{"compound": "hafnon (HfSiO4)", "system": "Zn(Hf) center, charge -2, atom: O with 1 Si at 1.61 Å, 1 Zn at 2.11 Å and 1 Hf at 2.17 Å, 2.1 Å from the defect", "method": "r²SCAN", "Bader charge of O (ground state) [e]": -1.49, "change in the Bader charge of O (from the perfect crystal) [e]": 0.00}
{"compound": "CF3COOH adsorbed on bare Cu(111)", "system": "coverage 1.14 per nm², intact", "method": "r2SCAN+rVV10", "net Bader charge on the adsorbate [e]": -0.08, "work function change on adsorption [eV]": -0.03}
{"compound": "alpha-quartz SiO2", "system": "Sn(Si)–Mg(Si) complex, charge -2, atom: Sn with 4 O at 1.87 to 1.96 Å, part of the defect", "method": "r²SCAN", "Bader charge of Sn (ground state) [e]": 2.43}
{"compound": "H atom transfer from adsorbed CH3CH2CH2C to the Al-terminated Al3Ti(110) surface, leaving CH3CH2CHC*", "method": "harmonic transition-state theory on RPBE//rev-vdW-DF2", "log10 of the forward rate constant in s⁻¹ (200 °C)": 6.2, "log10 of the forward rate constant in s⁻¹ (300 °C)": 7.3, "log10 of the forward rate constant in s⁻¹ (400 °C)": 8.2, "log10 of the backward rate constant in s⁻¹ (300 °C, per site at unit coverages)": 10.3}
{"compound": "β-SiC", "system": "Y(Si) center", "method": "r²SCAN", "remark": "this charge state isn't settled", "distance from the Y atom to its nearest neighbour, C (charge +1) [Å]": 2.22, "displacement of the Y atom from the lattice site (charge +1) [Å]": 0.17}
{"compound": "IrGe4", "space_group": "P3121", "system": "r2SCAN structure", "method": "LAK + Boltzmann transport with a constant mean free path", "remark": "the same calculation in r2SCAN missed its lab check; so anisotropic that a polycrystal's value can lie far from the mean", "ordinary weak-field Hall coefficient at 295 K (negative if electron-like) (field along a) [×10⁻¹⁰ m³/C]": 8.47, "ordinary weak-field Hall coefficient at 295 K (negative if electron-like) (field along c) [×10⁻¹⁰ m³/C]": 42.3, "ordinary weak-field Hall coefficient at 295 K (negative if electron-like) (averaged over directions) [×10⁻¹⁰ m³/C]": 19.7}
{"compound": "free-standing rutile (P42/mnm) SnO2(100) slab with 4 cation layers", "system": "nothing adsorbed on either face", "method": "r2SCAN on r2SCAN+rVV10 geometries", "remark": "not checked against measurements", "surface energy (mean of both faces) [J/m²]": 1.45, "energy relative to the bulk rutile (P42/mnm) phase [meV per cation]": 689.4, "magnitude of the difference between its faces' vacuum levels [eV]": 0.01}
{"compound": "acid hydrolysis of the Si–N bond in the silicon nitride cluster model Si(OH)3-NH2 by H3O⁺ in aqueous solution", "system": "associative attack at 1 molar etchant, with 3 more water molecules included explicitly", "method": "ωB97M-V/C-PCM//B3LYP-D4", "remark": "this method missed its lab check", "Gibbs energy of the reactant complex relative to the separated reactants (25 °C) [kJ/mol]": -16.8, "Gibbs energy of the first transition state relative to the separated reactants (Si-O forms, 25 °C) [kJ/mol]": -12.8, "Gibbs energy of the first intermediate relative to the separated reactants (adduct, 25 °C) [kJ/mol]": -15.3, "Gibbs energy of the second intermediate relative to the separated reactants (adduct, 25 °C) [kJ/mol]": 2.0, "Gibbs energy of the third transition state relative to the separated reactants (Si-N breaks, 25 °C) [kJ/mol]": 12.4, "Gibbs energy of the product complex relative to the separated reactants (25 °C) [kJ/mol]": -82.2}